Simulation summary

| formula | space group | system | method | remark | result |
|---|---|---|---|---|---|
| baddeleyite (zirconium dioxide) | - | Cu dopant on a Zr site, net spin 2 μB at charge +1 and 1 μB at charge 0 | DD-r2SCAN | the same atoms are lower as another defect; the host also self-traps holes; from an extrapolated curve; such barriers missed their lab check, and real ones can be far lower | classical activation energy for hole capture at charge 0, from the CC diagram 0.01 eV; Marcus-theory energy barrier to hole capture, initial charge 0 0.01 eV |
| wurtzite gallium nitride | P63mc | Li dopant on a Ga site complexed with a S dopant on a N site, net spin 2 μB at charge +1 and 1 μB at charge 0 | DD-r2SCAN | from an extrapolated curve; such barriers missed their lab check, and real ones can be far lower | classical electron capture barrier at charge +1 from the configuration coordinate diagram 1.56 eV; Marcus barrier for electron capture in charge state +1 2.01 eV; classical activation energy for hole capture at charge 0, from the CC diagram 0.00 eV; Marcus-theory energy barrier to hole capture, initial charge 0 0.00 eV |
| monoclinic IGZO | P2/m | Li dopant on a Zn site complexed with a N dopant on an O site, with its cations ordered, on the O site with 2 Ga + 2 Zn neighbours at a mean 2.03 Å, net spin 2 μB at charge +2 and 1 μB at charge +1, in a metastable form at charge +2 | DD-r2SCAN | one charge is never the lowest (negative U); such barriers missed their lab check, and real ones can be far lower | classical electron capture barrier at charge +2 from the configuration coordinate diagram 0.16 eV; Marcus barrier for electron capture in charge state +2 0.17 eV; classical activation energy for hole capture at charge +1, from the CC diagram 0.00 eV; Marcus-theory energy barrier to hole capture, initial charge +1 0.00 eV |
| 4H-silicon carbide | - | C self-interstitial complexed with an interstitial O atom, net spin 1 μB at charge +1 and 0 μB at charge 0 | HISS | from an extrapolated curve; such barriers missed their lab check, and real ones can be far lower | classical activation energy for hole capture at charge 0, from the CC diagram 0.83 eV |
| rutile titanium dioxide | - | Cu dopant on a Ti site, net spin 2 μB at charge -1 and 1 μB at charge -2 | DFT-r2SCAN | depends on the cell's size; from an extrapolated curve; such barriers missed their lab check, and real ones can be far lower | classical electron capture barrier at charge -1 from the configuration coordinate diagram 0.39 eV |
| hexagonal lanthana | - | Co dopant on a La site, net spin 5 μB at charge +1 and 4 μB at charge 0 | DFT-HSE06 | the host also self-traps holes; such barriers missed their lab check, and real ones can be far lower | classical activation energy for hole capture at charge 0, from the CC diagram 0.00 eV; Marcus-theory energy barrier to hole capture, initial charge 0 0.00 eV |
| zinc-blende GaAs | F-43m | B on Ga's site next to a vacancy of As, net spin 0 μB at charge +1 and 1 μB at charge 0, in a metastable form at charge 0 | DFT-HSE06 | from an extrapolated curve; such barriers missed their lab check, and real ones can be far lower | classical activation energy for hole capture at charge 0, from the CC diagram 0.76 eV |
| corundum (aluminum oxide) | - | Mo dopant on an Al site, net spin 1 μB at charge -2 and 0 μB at charge -3 | DFT-HSE06 | such barriers missed their lab check, and real ones can be far lower | classical electron capture barrier at charge -2 from the configuration coordinate diagram 0.18 eV; Marcus barrier for electron capture in charge state -2 0.18 eV |
| monoclinic hafnia | - | Ti dopant on a Hf site complexed with an O monovacancy, on the O site with 3 Hf neighbours at a mean 2.08 Å, net spin 2 μB at charge 0 and 1 μB at charge -1, in a metastable form at charge -1 | DFT-HSE06 | such barriers missed their lab check, and real ones can be far lower | classical electron capture barrier at charge 0 from the configuration coordinate diagram 0.03 eV; Marcus barrier for electron capture in charge state 0 0.01 eV |
| cubic scandia | - | Sc monovacancy, on the Sc site with 6 O neighbours at a mean 2.12 Å, net spin 1 μB at charge 0 and 0 μB at charge -1 | DFT-r2SCAN | one charge is never the lowest (negative U); such barriers missed their lab check, and real ones can be far lower | classical electron capture barrier at charge 0 from the configuration coordinate diagram 0.66 eV; Marcus barrier for electron capture in charge state 0 0.83 eV; Marcus-theory energy barrier to hole capture, initial charge -1 0.00 eV |
| β-gallium(III) oxide | C2/m | Zr dopant on a Ga site complexed with a Ga monovacancy, on the Ga site with 4 O neighbours at a mean 1.84 Å and the Ga site with 4 O neighbours at a mean 1.84 Å, net spin 2 μB at charge +2 and 1 μB at charge +1 | DD-r2SCAN | the same atoms are lower as another defect; one charge is never the lowest (negative U); the pair isn't bound at some charges; the carrier changes its orbital on the way; one vibration describes it poorly; from an extrapolated curve; such barriers missed their lab check, and real ones can be far lower | classical electron capture barrier at charge +2 from the configuration coordinate diagram 0.16 eV |
| HfZrO4 | Pc | C on O's site next to interstitial H, on the O site with 1 Hf + 2 Zr neighbours at a mean 2.11 Å, net spin 0 μB at charge +3 and 1 μB at charge +2, in a metastable form at charge +2 | HISS | it has rearranged away from the named sites; one charge is never the lowest (negative U); the carrier changes its orbital on the way; the host also self-traps holes; such barriers missed their lab check, and real ones can be far lower | classical activation energy for hole capture at charge +2, from the CC diagram 0.17 eV; Marcus-theory energy barrier to hole capture, initial charge +2 0.09 eV |
| silicon-I | - | substitutional Au complexed with substitutional Se, net spin 2 μB at charge +1 and 1 μB at charge 0 | DFT-HSE06 | the spin is unsure; from an extrapolated curve; such barriers missed their lab check, and real ones can be far lower | classical electron capture barrier at charge +1 from the configuration coordinate diagram 0.42 eV; classical activation energy for hole capture at charge 0, from the CC diagram 0.19 eV |
| HfSiO4 | I41/amd | Mn on Hf's site, net spin 4 μB at charge +1 and 3 μB at charge 0 | DD-r2SCAN | the spin is unsure; the carrier moves to other atoms on the way, and a lower barrier may exist; such barriers missed their lab check, and real ones can be far lower | classical activation energy for hole capture at charge 0, from the CC diagram 0.04 eV; Marcus-theory energy barrier to hole capture, initial charge 0 0.00 eV |
| wurtzite aluminum nitride | P63mc | Tc dopant on an Al site, net spin 0 μB at charge 0 and 1 μB at charge -1, in a metastable form at charge -1 | DFT-HSE06 | from an extrapolated curve; such barriers missed their lab check, and real ones can be far lower | classical electron capture barrier at charge 0 from the configuration coordinate diagram 0.11 eV |
| cubic magnesium oxide | Fm-3m | Cu dopant on a Mg site, net spin 1 μB at charge 0 and 0 μB at charge -1 | DD-r2SCAN | such barriers missed their lab check, and real ones can be far lower | classical electron capture barrier at charge 0 from the configuration coordinate diagram 0.62 eV; Marcus barrier for electron capture in charge state 0 0.60 eV; Marcus-theory energy barrier to hole capture, initial charge -1 2.34 eV |